Computed values

Task: estimate the r2SCAN result for orthorhombic Ag$_3$La$_2$Si (Pmm2) (remark: doubtful: it relaxed to a cell whose proportions differ from the given one's by over 8%).
Answer: density of states within about 0.2 eV of the Fermi level 0.606 states/eV per atom, shear modulus (Hill average) 15.69 GPa, Young's modulus (Hill average) 43.59 GPa, Poisson's ratio (Hill average) 0.390, longitudinal speed of sound in a polycrystal 3.505 km/s and transverse speed of sound in a polycrystal 1.491 km/s

Task: estimate the GAM result for cubic ZnMgSi (F-43m) (in the MgZnGa lattice).
Answer: density of states within about 0.2 eV of the Fermi level 0.237 states/eV per atom, mean Fermi velocity 7.796 10⁵ m/s, Drude plasma energy (mean over directions) 4.222 eV and resistivity times mean free path, ρλ (mean over directions) 22.17 10⁻¹⁶ Ω m²

Task: estimate the r2SCAN result for rhombohedral AlMg$_3$Ca$_2$ (R-3m).
Answer: density of states within about 0.2 eV of the Fermi level 0.578 states/eV per atom, Drude plasma energy (mean over directions) 4.744 eV, Drude plasma energy (in the basal plane) 4.424 eV, Drude plasma energy (along c) 5.326 eV, resistivity times mean free path, ρλ (mean over directions) 14.44 10⁻¹⁶ Ω m² and resistivity times mean free path, ρλ (in the basal plane) 15.93 10⁻¹⁶ Ω m²

Q: What does AM05 give for tetragonal NbTi$_2$ZrN$_4$ (P4/mmm)?
A: The density of states within about 0.2 eV of the Fermi level is 0.410 states/eV per atom.

Q: What does LDA give for CrB-type yttrium monosilicide?
A: The density of states within about 0.2 eV of the Fermi level is 0.551 states/eV per atom and the mean Fermi velocity is 4.129 10⁵ m/s.

Q: What does LDA give for hexagonal vanadium monosulfide (P-6m2) (in the TiS lattice)?
A: The density of states within about 0.2 eV of the Fermi level is 0.846 states/eV per atom and the mean Fermi velocity is 3.185 10⁵ m/s.

Q: What does WC give for cubic PbAgSc (F-43m)?
A: The density of states within about 0.2 eV of the Fermi level is 0.170 states/eV per atom and the mean Fermi velocity is 3.546 10⁵ m/s.

Task: estimate the OFR2 result for CuNiP (F-43m).
Answer: density of states within about 0.2 eV of the Fermi level 0.572 states/eV per atom and mean Fermi velocity 6.448 10⁵ m/s